| formula | case | functional | remark | result |
|---|---|---|---|---|
| splitting of chemisorbed AlH2F into adsorbed AlHF and a hydrogen adatom on Al-terminated Ni2Al3(10-11) | - | RPBE//rev-vdW-DF2 | this method puts whole depositions too far uphill | energy of reaction with all species adsorbed separately -0.08 eV |
| reaction HfH(cyclo[CCHCHCHCH])(NH)Cl* → Hf(cyclo[CCHCHCHCH])(NH)Cl* + H* on Hf/N-terminated HfN(100) | - | rev-vdW-DF2 | this method puts whole depositions too far uphill | energy of reaction with all species adsorbed separately 0.33 eV |
| surface reaction SiH3Cl* → SiH3* + Cl* on the silicon-terminated (111) face of C54-phase TiSi2 at an initial N(CH3)2 coverage of 3.7 per nm² | lateral cell area: 1.36 nm² | rev-vdW-DF2 | not checked against measurements; an adsorbed state may be short-lived; it may split as it lands | energy of reaction with all species adsorbed separately -0.20 eV |
| Si(110) with every top Si atom bearing a single H | etch step (*Si)(*SiH)2Si(OH) + OH(g) → Si-O-Si, with the radical bridging the two atoms whose bond has parted (OH• breaking the Si-Si chain bond), A = 1.25 nm² per surface cell | HSE06-D3(BJ)//r²SCAN+rVV10 | not checked against measurements | reaction energy relative to the separated reactants -1.94 eV |
| surface reaction CH2C(O)CHC(CH2)O_ads → CH2C(O)CHC(CH)O_ads + H_ads on single-crystal Rh(100) | - | r²SCAN+rVV10//rev-vdW-DF2 | not checked against measurements | energy of reaction with all species adsorbed separately 0.24 eV |
| dissociation of adsorbed HCHO into adsorbed CH2 and O on Mo(110) at an EtCp precoverage of 2.3 nm⁻² | lateral cell area: 1.75 nm² | optB88-vdW//rev-vdW-DF2 | not checked against measurements | energy of reaction with all species adsorbed separately -1.50 eV |
| loss of one H atom from adsorbed HN(CH3)2 to the Co/Si-terminated CoSi2(110) surface, leaving CH3NHCH2* and H* | - | optB88-vdW//rev-vdW-DF2 | not checked against measurements | energy of reaction with all species adsorbed separately -0.04 eV |
| reaction Zr(MeCp)2* + H* → Zr(MeCp)* + MeCpH* on Al-terminated D023-ZrAl3(110) | MeCpH: 1-methylcyclopentadiene | r²SCAN+rVV10//rev-vdW-DF2 | this method puts whole depositions too far uphill | energy of reaction with all species adsorbed separately 0.00 eV |
| reaction TaCp(NH)* → TaCpN* + H* on N-terminated ε-TaN(10-11) | - | rev-vdW-DF2 | this method puts whole depositions too far uphill | energy of reaction with all species adsorbed separately -0.71 eV |
| hydroxylated m-HfO2(-111) with 2.3 terminal and 2.3 bridging OH per nm² | reaction O-H* + SiBr4 → O-SiBr3* + HBr (first ligand exchange), lateral cell size 1.31 nm² | HSE06-D3(BJ)//r²SCAN+rVV10 | not checked against measurements; other bonds change too | net energy change from isolated reactants to isolated products -1.10 eV; ΔE for desorption of the volatile product 0.02 eV |
| alpha-AlF3 (01-12), 5-fold coordinated site | ligand transfer F* + CCl4 → Cl* + CFCl3, which hands Cl to a top Al atom (originally bonded to 5 F), A = 1.92 nm² per surface cell | HSE06-D3(BJ)//r²SCAN+rVV10 | not checked against measurements; the ligand ends on another atom | energy of reaction between the separated reactants and the separated products 0.07 eV; desorption energy of the gaseous reaction product 0.05 eV |
| reaction Ru(acac)* → Ru* + acac* on Al/Ru-terminated RuAl(110) | acac: acetylacetonate | optB88-vdW//rev-vdW-DF2 | this method puts whole depositions too far uphill | energy of reaction with all species adsorbed separately -0.03 eV |